{"formula": "gas-phase reaction AlMe3 + H2O → AlMe2(OH) + CH4", "xc": "PBE0-D3(BJ)", "remark": "not checked against measurements", "reaction enthalpy at 298 K [kJ/mol]": -137.7, "reaction entropy at 298 K and 1 bar [J/(mol K)]": -7}
{"formula": "isolated system of one neutral nickel atom and one neutral lanthanum atom", "case": "Ni → La (at rest), vs. E_lab, classical scattering on the repulsive part of V(r), lowest state found", "xc": "scalar-relativistic r2SCAN", "remark": "not checked against measurements", "nuclear stopping cross section (at 142 eV) [eV Å²]": 240, "nuclear stopping cross section (at 427 eV) [eV Å²]": 478, "nuclear stopping cross section (at 1423 eV) [eV Å²]": 922, "nuclear stopping cross section (at 4268 eV) [eV Å²]": 1480}
{"formula": "non-crystalline SiO₂ with 4.1 surface OH per nm²", "case": "reaction O-H* + O-AlMe2* → (O)2AlMe* + CH4 (later ligand exchange; following O-H* + AlMe3 → O-AlMe2* + CH4; the grafted Al is bonded to one O and one OH of the surface), 1.45 nm² surface cell", "xc": "ωB97M-V//r2SCAN+rVV10", "remark": "r2SCAN+rVV10 missed its lab check on barriers; a higher saddle may lie on the way; one patch of a glass that a learned potential made", "activation barrier [eV]": 0.67, "reverse barrier (from the adsorbed products) [eV]": 1.71}
{"formula": "(111) facet of Al₃Sc, Al/Sc-terminated, with adsorbed Al atoms", "case": "surface cell area 1.16 nm²", "xc": "RPBE//rev-vdW-DF2", "remark": "not checked against measurements; at best metastable in rev-vdW-DF2; lies above a mixture of thinner and denser layers in rev-vdW-DF2", "mean formation energy per adsorbate (15.5 per nm², against Al(s)) [eV]": 0.03}
{"formula": "(11-22)[1-100] symmetric tilt grain boundary in AlB2-type TiB2", "xc": "RPBE", "remark": "not checked against measurements", "grain boundary energy [J/m²]": 2.149}
{"formula": "Ru(0001)-(2×2) with 0.25 ML of O in hcp sites", "case": "N atom (bonded to 2 C and Si) of intact adsorbed SiH3(NiPr2), θ = 0.99 nm⁻²", "xc": "r2SCAN on r2SCAN+rVV10 geometries", "remark": "at best metastable, as a reacted form is lower; the hole is probably overscreened in this small cell", "Bader charge of N (with the core hole, counting its charge) [e]": -1.33, "adsorbate's gain of Bader electrons with the core hole (which overstates the charge transfer)": 0.41}
{"formula": "amorphous mixed oxide of indium, gallium and zinc in the atomic proportions 4:1:1", "case": "In atom (bonded to 5 O; 3.44 Å from the defect) at an O vacancy holding one H (charge -1; as H on metal; the missing O was bonded to 4 In; nearest metals Ga at 1.7 Å, In at 1.7 Å, In at 1.8 Å, In at 3.2 Å and Zn at 3.6 Å)", "xc": "r²SCAN", "remark": "such values missed their lab check, which had only other elements; a learned potential made the glass; it may ionize in a larger cell; metals trap two of the electrons, and in HSE06 such forms are almost never as stable as charge +1", "quadrupole coupling C_Q of ¹¹⁵In [MHz]": 169, "field-gradient asymmetry η": 0.71}
{"formula": "beta-trisilicon tetranitride", "sg": "P6₃/m", "case": "Si_N, charge -1, on the N site with 3 Si at 1.73 to 1.74 Å, atom: N with 3 Si at 1.69 to 1.77 Å, 2.8 Å from the defect", "xc": "PBEsol ΔSCF on r2SCAN geometries", "remark": "such values missed their lab check", "core-level N 1s binding-energy shift (relative to the same site in the perfect crystal) [eV]": -1.03, "core-level N 1s binding-energy shift (relative to the mean over N's sites in the perfect crystal) [eV]": -0.94}
{"formula": "SiC (carborundum)", "sg": "P6₃mc", "case": "C PKA, single 29.7 eV recoil event, 4H structure, one of the nonequivalent lattice sites, 4-fold coordinated by Si, 192-atom simulation cell, T = 0 K, initial velocity along [0.59 -1 0.41 -0.04] at 34° to a nearest-neighbor direction, aimed 0.4 Å wide of the C atom 3.0 Å ahead", "xc": "r2SCAN molecular dynamics", "potential energy over the perfect crystal's (at 272.57 fs) [eV]": 17.54}
{"formula": "Al–Cl bond cleavage in adsorbed AlCl on Mo(321), leaving Al* and Cl*", "xc": "optB88-vdW//rev-vdW-DF2", "remark": "the same calculation in rev-vdW-DF2 missed its lab check", "activation barrier from the adsorbed reactant [eV]": 0.06, "energy of the transition state relative to the gas-phase reactant [eV]": -3.42}
{"formula": "the gas-phase reaction AsCl3 + HF → AsFCl2 + HCl", "xc": "r2SCAN-D4//PBE0-D3(BJ)", "remark": "not checked against measurements; the barrier from the reactants' complex may be much higher", "activation enthalpy at 298 K (one step, from separated reactants) [kJ/mol]": 84.5}
{"formula": "tetragonal (P42/nmc) Hf0.5Zr0.5O2 with Gd on 12.5% of the cation sites and compensating vacancies on 3.12% of the O sites", "case": "stress-free, one quasi-random Hf14Zr14Gd4O62 cell", "xc": "DFT-LDA", "remark": "the same calculation in r2SCAN+rVV10 missed its lab check; the tetragonal cell is distorted, and is tetragonal only on average; nearer to cubic than to tetragonal", "mean static permittivity (at fixed strain)": 28.4, "lowest principal static permittivity (at fixed strain)": 25.4, "middle principal static permittivity (at fixed strain)": 29.2, "highest principal static permittivity (at fixed strain)": 30.5}
{"formula": "β-gallia", "sg": "C2/m", "case": "Cᵢ, total spin moment of 1 μB in the +3 charge state and 0 μB in the +2 charge state, with a metastable structure in the +2 charge state", "xc": "HSE", "remark": "one charge is never the lowest (negative U); a lower electronic state was found; such values missed their lab check", "relaxation energy (charge +3, from the geometry of charge +2) [eV]": 2.12, "relaxation energy (charge +2, from the geometry of charge +3) [eV]": 1.99}
{"formula": "InGaZnO4", "sg": "P2/m", "case": "interstitial F next to interstitial H, with its cations ordered, net spin 1 μB at charge +1 and 0 μB at charge 0", "xc": "DD-r2SCAN", "remark": "the same atoms are lower as another defect", "mass-weighted displacement ΔQ between the charge states (+1/0) [amu^½ Å]": 3.31, "largest displacement of an atom between the charge states (+1/0) [Å]": 0.28}
{"formula": "gaseous Co(acac)3", "case": "10 Pa in 100 Pa of N2, acac: acetylacetonate", "xc": "unimolecular rate theory on PBE0-D3(BJ)", "remark": "the same calculation in ωB97M-V missed its lab check on main-group rates; the fastest channel needs a change of spin, so may be far slower", "log10 of an upper bound on the total one-step unimolecular decomposition rate in s⁻¹ (100 °C)": 1.9, "log10 of an upper bound on the total one-step unimolecular decomposition rate in s⁻¹ (200 °C)": 6.1, "log10 of an upper bound on the total one-step unimolecular decomposition rate in s⁻¹ (300 °C)": 6.8, "log10 of an upper bound on the total one-step unimolecular decomposition rate in s⁻¹ (400 °C)": 6.8, "temperature at which an upper bound on the total one-step unimolecular decomposition rate reaches 0.01 s⁻¹ [°C]": 45}
{"formula": "amorphous mixed oxide of indium, gallium and zinc in the atomic proportions 1:1:4", "case": "O atom (neighbours Ga at 1.83 Å (which has 4 O), Zn at 1.98 Å (4 O), In at 2.14 Å (5 O)), sample 3, generated by quenching, no defect introduced", "xc": "r2SCAN ΔSCF", "remark": "not checked against measurements; a learned potential made the glass", "core-level O 1s binding-energy shift (relative to its element's mean in the defect-free film) [eV]": -0.21}
{"formula": "S substituting for Si at the (113) twin boundary in C54 TiSi2", "case": "2.79 solute atoms per nm², with a the shortest axis and c the longest", "xc": "PBEsol + Landauer transport", "remark": "the same calculation in r2SCAN missed its lab check on pure metals' clean boundaries; the solute changed the boundary's structure; may not be converged", "specific resistance added to the clean boundary's [fΩ m²]": 0.5, "specific resistance [fΩ m²]": 2.15, "mean electron reflection probability [%]": 56.4, "Landauer conductance per area [×10¹⁵ S/m²]": 0.2616}
{"formula": "Cu₂Sc", "sg": "I4/mmm", "xc": "r²SCAN", "remark": "not checked against measurements", "squared Drude plasma energy (along a) [eV²]": 24.6, "squared Drude plasma energy (along c) [eV²]": 17.4}
{"formula": "the gas-phase dissociative electron attachment e⁻ + Sn(NMe2)2 → Sn(NMe2)⁻ + NMe2", "xc": "ωB97M-V//ωB97X-D3(BJ)", "remark": "not checked against measurements", "thermochemical threshold energy at 0 K [eV]": 1.89}
{"formula": "reactant complex of the gas-phase oxygen transfer WO3 + CO → WO2 + CO2", "case": "multiplicity = 1", "xc": "ωB97X-D3(BJ)", "entropy at 298 K and 1 bar relative to the separated reactants [J/(mol K)]": -137.1, "W-C distance (additional bond between the two reactants) [Å]": 2.24, "W-C Mayer bond order (additional bond between the two reactants)": 0.45, "total Hirshfeld charge on the first reactant's atoms [e]": -0.34}
{"formula": "the aqueous oxidation of the Si-Si bond of SiH2-SiH2 in the ring SiH2(SiH2)4 (a cluster model of amorphous silicon) by HO2⁻", "case": "3 further explicit waters, etchant at 1 mol/L, multistep oxidation", "xc": "ωB97M-V/SMD//B3LYP-D4", "remark": "this method missed its lab check; the change with temperature is unreliable", "Gibbs energy barrier at 80 °C (largest rise from the reactants or any minimum reached first) [kJ/mol]": 61.2, "log10 of the Eyring rate per bond in s⁻¹ (80 °C, 1 mol/L of etchant)": 3.8}
{"formula": "C₆H₁₄NO₄⁺(aq)", "case": "singlet, protonated at alcohol O ×2, amine N and carboxyl O; ligand, in any protonation state: bicinate", "xc": "B3LYP-D4/C-PCM with no outer waters", "highest harmonic wavenumber [cm-1]": 3778}
{"formula": "bare rutile TiO2(110)", "case": "ordered monolayer of the phosphonic acid C8H19O3P (R-PO(OH)2 → RPO3H* + H*, R = octyl, H* on a surface anion), coverage 3.49 molecules nm⁻², 2 per surface cell", "xc": "rev-vdW-DF2", "remark": "this kind of calculation missed its lab check; sensitive to the slab's thickness; such tilts were far too large; protons moved, so the layer isn't quite the equation's product", "mean tilt of the tails from the surface normal [degrees]": 52.5}
{"formula": "H-containing amorphous SiBCN (8 at.% H, simulated as Si₂₈B₂₄N₅₄C₈H₁₀)", "case": "reaction B-N + NH3 → B-NH2 + H-N of one molecule with one B-N bond, at one 1.48 Å bond picked for a low transition state, with the attacked B bonded to 2 N and 1 C, and the leaving N to 2 B and 1 Si at angles of 102° and 112° to the bond, in the product", "xc": "r2SCAN+rVV10", "remark": "the glass is a bond-switching model; other bonds change too; the molecule falls apart with next to no barrier", "distance from the attacked B to the leaving N [Å]": 2.80, "distance from the attacked B to the molecule's N [Å]": 1.42, "distance from the molecule's N to the transferred H [Å]": 2.28, "distance from the leaving N to the transferred H [Å]": 1.03}